DFT results

With r²SCAN, we obtain for a selenium dopant on an antimony site (Se_Sb) (8-fold site) in BaSnZnSb₂ in Cc, no. 9 (1 in 12) a ΔE_sub of -0.58 eV. With rev-vdW-DF2, we obtain for a manganese dopant on a silicon site (Mn_Si) in CdI2-type SiS₂ in P3̄m1, no. 164 (1 in 9) a ΔE_sub of -0.11 eV.